Relaxed structures from a DFT study of these cases:
- Ag on Ti's site in TiB2 (P6/mmm)
- Ag on B's site in TiB2 (P6/mmm)
- interstitial Ag in TiB2 (P6/mmm)
- an added Ag atom in TiB2 (P6/mmm)
- dissolved Ag in TiB2 (P6/mmm)
- Ag migration by the interstitial mechanism in TiB2 (P6/mmm)
- Ag migration by the vacancy mechanism in TiB2 (P6/mmm)

They can include metastable forms and reference structures, such as a clean host or a free molecule. Learned potentials proposed many of the starting structures, and made any amorphous part.

The perfect supercell (128 B and 64 Ti atoms), relaxed in r2SCAN:
192
Lattice="12.0992 0 0 -6.0496 10.4782 0 0 0 12.889" pbc="T T T"
Ti -0.002 0.002 -0.001
Ti 3.023 0.002 -0.001
Ti 6.047 0.002 -0.001
Ti 9.072 0.002 -0.001
Ti -1.515 2.622 -0.001
Ti 1.51 2.622 -0.001
Ti 4.535 2.622 -0.001
Ti 7.56 2.622 -0.001
Ti -3.027 5.241 -0.001
Ti -0.002 5.241 -0.001
Ti 3.023 5.241 -0.001
Ti 6.047 5.241 -0.001
Ti -4.539 7.861 -0.001
Ti -1.514 7.861 -0.001
Ti 1.51 7.861 -0.001
Ti 4.535 7.861 -0.001
B 1.51 0.875 1.61
B 4.535 0.875 1.61
B 7.56 0.875 1.61
B 10.585 0.875 1.61
B -0.002 1.749 1.61
B 3.023 1.749 1.61
B 6.047 1.749 1.61
B 9.072 1.749 1.61
B -0.002 3.495 1.61
B 3.023 3.495 1.61
B 6.048 3.495 1.61
B 9.072 3.495 1.61
B -1.515 4.368 1.61
B 1.51 4.368 1.61
B 4.535 4.368 1.61
B 7.56 4.368 1.61
B -1.514 6.115 1.61
B 1.51 6.114 1.61
B 4.535 6.114 1.61
B 7.56 6.114 1.61
B -3.027 6.988 1.61
B -0.002 6.988 1.61
B 3.023 6.988 1.61
B 6.047 6.988 1.61
B -3.027 8.734 1.61
B -0.002 8.734 1.61
B 3.023 8.734 1.61
B 6.048 8.734 1.61
B -4.54 9.607 1.61
B -1.515 9.607 1.61
B 1.51 9.607 1.61
B 4.535 9.607 1.61
Ti -0.002 0.002 3.221
Ti 3.022 0.002 3.221
Ti 6.047 0.002 3.221
Ti 9.072 0.002 3.221
Ti -1.515 2.622 3.221
Ti 1.51 2.622 3.221
Ti 4.535 2.622 3.221
Ti 7.56 2.622 3.221
Ti -3.027 5.241 3.221
Ti -0.002 5.241 3.221
Ti 3.023 5.241 3.221
Ti 6.047 5.241 3.221
Ti -4.539 7.861 3.221
Ti -1.515 7.861 3.221
Ti 1.51 7.861 3.221
Ti 4.535 7.861 3.221
B 1.51 0.875 4.832
B 4.535 0.875 4.832
B 7.56 0.875 4.832
B 10.585 0.875 4.832
B -0.002 1.749 4.832
B 3.022 1.749 4.832
B 6.047 1.749 4.832
B 9.072 1.749 4.832
B -0.002 3.495 4.832
B 3.023 3.495 4.832
B 6.048 3.495 4.832
B 9.072 3.495 4.832
B -1.515 4.368 4.832
B 1.51 4.368 4.832
B 4.535 4.368 4.832
B 7.56 4.368 4.832
B -1.515 6.115 4.832
B 1.51 6.115 4.832
B 4.535 6.114 4.832
B 7.56 6.114 4.832
B -3.027 6.988 4.832
B -0.002 6.988 4.832
B 3.023 6.988 4.832
B 6.047 6.988 4.832
B -3.027 8.734 4.832
B -0.002 8.734 4.832
B 3.023 8.734 4.832
B 6.048 8.734 4.832
B -4.54 9.607 4.832
B -1.515 9.607 4.832
B 1.51 9.607 4.832
B 4.535 9.607 4.832
Ti -0.002 0.002 6.443
Ti 3.023 0.002 6.443
Ti 6.047 0.002 6.443
Ti 9.072 0.002 6.443
Ti -1.514 2.622 6.443
Ti 1.51 2.622 6.443
Ti 4.535 2.622 6.443
Ti 7.56 2.622 6.443
Ti -3.027 5.241 6.443
Ti -0.002 5.241 6.443
Ti 3.023 5.241 6.443
Ti 6.047 5.241 6.443
Ti -4.54 7.861 6.443
Ti -1.515 7.861 6.443
Ti 1.51 7.861 6.443
Ti 4.535 7.861 6.443
B 1.51 0.875 8.055
B 4.535 0.875 8.055
B 7.56 0.875 8.055
B 10.585 0.875 8.055
B -0.002 1.749 8.055
B 3.023 1.749 8.055
B 6.047 1.749 8.055
B 9.072 1.749 8.055
B -0.002 3.495 8.055
B 3.023 3.495 8.055
B 6.048 3.495 8.055
B 9.072 3.495 8.055
B -1.515 4.368 8.055
B 1.51 4.368 8.055
B 4.535 4.368 8.055
B 7.56 4.368 8.055
B -1.514 6.114 8.055
B 1.51 6.115 8.055
B 4.535 6.114 8.055
B 7.56 6.114 8.055
B -3.027 6.988 8.055
B -0.002 6.988 8.055
B 3.023 6.988 8.055
B 6.047 6.988 8.055
B -3.027 8.734 8.055
B -0.002 8.734 8.055
B 3.023 8.734 8.055
B 6.048 8.734 8.055
B -4.54 9.607 8.055
B -1.515 9.607 8.055
B 1.51 9.607 8.055
B 4.535 9.607 8.055
Ti -0.002 0.002 9.666
Ti 3.023 0.002 9.666
Ti 6.047 0.002 9.666
Ti 9.072 0.002 9.666
Ti -1.515 2.622 9.666
Ti 1.51 2.622 9.666
Ti 4.535 2.622 9.666
Ti 7.56 2.622 9.666
Ti -3.027 5.241 9.666
Ti -0.002 5.241 9.666
Ti 3.023 5.241 9.666
Ti 6.047 5.241 9.666
Ti -4.539 7.861 9.666
Ti -1.515 7.861 9.666
Ti 1.51 7.861 9.666
Ti 4.535 7.861 9.666
B 1.51 0.875 11.277
B 4.535 0.875 11.277
B 7.56 0.875 11.277
B 10.585 0.875 11.277
B -0.002 1.749 11.277
B 3.023 1.749 11.277
B 6.047 1.749 11.277
B 9.072 1.749 11.277
B -0.002 3.495 11.277
B 3.023 3.495 11.277
B 6.048 3.495 11.277
B 9.072 3.495 11.277
B -1.515 4.368 11.277
B 1.51 4.368 11.277
B 4.535 4.368 11.277
B 7.56 4.368 11.277
B -1.514 6.114 11.277
B 1.51 6.115 11.277
B 4.535 6.114 11.277
B 7.56 6.114 11.277
B -3.027 6.988 11.277
B -0.002 6.988 11.277
B 3.023 6.988 11.277
B 6.047 6.988 11.277
B -3.027 8.734 11.277
B -0.002 8.734 11.277
B 3.023 8.734 11.277
B 6.048 8.734 11.277
B -4.54 9.607 11.277
B -1.515 9.607 11.277
B 1.51 9.607 11.277
B 4.535 9.607 11.277
